DFT results

crystal  symmetry  theory  V/N [Å3/atom]
CoMnB  Pnma  DFT (PBEsol)  8.8
Ru5Co2  C2/m  r2SCAN meta-GGA  12.8
NiBaC2  P4/mmm  DFT (PBEsol)  20.5
CoNiSe4  P2/m  r2SCAN meta-GGA  18.4
FeCoNiCuO4  P21/m  r²SCAN+U  10.4
MgWMo2Se6  P-1  r²SCAN+rVV10  20.4
In3C2  P-1  r2SCAN meta-GGA  20.4
MnCrHf4Nb2N6  P4mm  r2SCAN meta-GGA  11.7